crystal, symmetry, functional, result
ScPd6In2, P-62m, PET-MAD-S 1.6 (machine-learned potential), arithmetic mean of the Voigt and Reuss shear moduli 34.29 GPa; polycrystalline Young's modulus (Hill) 93.81 GPa; elastic stiffness constant C11 183.6 GPa; elastic stiffness constant C12 112.0 GPa; elastic stiffness constant C13 88.55 GPa; elastic stiffness constant C33 140.0 GPa
Mn3W5, P4/mmm, PET-OMat-S (machine-learned potential), arithmetic mean of the Voigt and Reuss shear moduli 60.35 GPa; polycrystalline Young's modulus (Hill) 164.9 GPa; elastic stiffness constant C11 235.7 GPa; elastic stiffness constant C12 182.5 GPa; elastic stiffness constant C13 174.5 GPa; elastic stiffness constant C33 344.4 GPa
Al5Ir2Ta, I4/mmm, PET-OMat-S (machine-learned potential), arithmetic mean of the Voigt and Reuss shear moduli 85.35 GPa; polycrystalline Young's modulus (Hill) 216.4 GPa; elastic stiffness constant C11 257.1 GPa; elastic stiffness constant C12 120.6 GPa; elastic stiffness constant C13 109.0 GPa; elastic stiffness constant C33 214.2 GPa
HgCdSeTe, Pmn21, SevenNet-l3i5 (machine-learned potential), arithmetic mean of the Voigt and Reuss shear moduli 12.33 GPa; polycrystalline Young's modulus (Hill) 33.29 GPa; VRH Poisson's ratio 0.350; polycrystalline longitudinal elastic wave velocity v_l 2.876 km/s; aggregate shear-wave velocity V_S 1.382 km/s; Θ_D (elastic) 143.6 K
Ba5LiZn4, P4/mmm, PET-MAD-S 1.6 (machine-learned potential), arithmetic mean of the Voigt and Reuss shear moduli 11.87 GPa; polycrystalline Young's modulus (Hill) 29.61 GPa; elastic stiffness constant C11 34.62 GPa; elastic stiffness constant C12 11.88 GPa; elastic stiffness constant C13 13.34 GPa; elastic stiffness constant C33 29.50 GPa
Al3As2In3Sb4, P3m1, PET-OMat-S (machine-learned potential), arithmetic mean of the Voigt and Reuss shear moduli 23.42 GPa; polycrystalline Young's modulus (Hill) 59.91 GPa; elastic stiffness constant C11 78.77 GPa; elastic stiffness constant C12 29.78 GPa; elastic stiffness constant C13 24.83 GPa; elastic stiffness constant C33 90.28 GPa
GeTaY, I4/mmm, PET-MAD-S 1.6 (machine-learned potential), arithmetic mean of the Voigt and Reuss shear moduli 48.94 GPa; polycrystalline Young's modulus (Hill) 124.0 GPa; elastic stiffness constant C11 131.3 GPa; elastic stiffness constant C12 99.30 GPa; elastic stiffness constant C13 48.21 GPa; elastic stiffness constant C33 147.4 GPa
CaMgSb2, I4/mmm, PET-OMAD-S (machine-learned potential), arithmetic mean of the Voigt and Reuss shear moduli 29.22 GPa; polycrystalline Young's modulus (Hill) 69.41 GPa; elastic stiffness constant C11 89.89 GPa; elastic stiffness constant C12 27.77 GPa; elastic stiffness constant C13 13.47 GPa; elastic stiffness constant C33 56.97 GPa
Mn3Sc2Ta, P4/mmm, MACE-MPA-0 (machine-learned potential), arithmetic mean of the Voigt and Reuss shear moduli 52.94 GPa; polycrystalline Young's modulus (Hill) 128.5 GPa; elastic stiffness constant C11 166.1 GPa; elastic stiffness constant C12 39.69 GPa; elastic stiffness constant C13 37.49 GPa; elastic stiffness constant C33 118.8 GPa
Fe2Ga2Ir2TiZr, I-4, PET-OMat-S (machine-learned potential), "arithmetic mean of the Voigt and Reuss shear moduli 74.85 GPa; polycrystalline Young's modulus (Hill) 200.3 GPa; largest normal-mode wavenumber at the simulation cell's Brillouin-zone center 318.8 cm⁻¹; E_rel (reference: P-4m2 ordering, 100% unlike pairs) 72.61 meV per atom; VRH Poisson's ratio 0.338; polycrystalline longitudinal elastic wave velocity v_l 5.221 km/s"
NaNbTe2, P-6m2, vdW-DF-cx, arithmetic mean of the Voigt and Reuss shear moduli 27.70 GPa; polycrystalline Young's modulus (Hill) 70.41 GPa; elastic stiffness constant C11 99.97 GPa; elastic stiffness constant C12 28.88 GPa; elastic stiffness constant C13 28.66 GPa
LiO6ScTi2, R3, SevenNet-l3i5 (machine-learned potential), arithmetic mean of the Voigt and Reuss shear moduli 46.56 GPa; polycrystalline Young's modulus (Hill) 124.4 GPa; elastic stiffness constant C11 235.1 GPa; elastic stiffness constant C12 102.8 GPa; elastic stiffness constant C13 67.14 GPa; elastic stiffness constant C33 204.5 GPa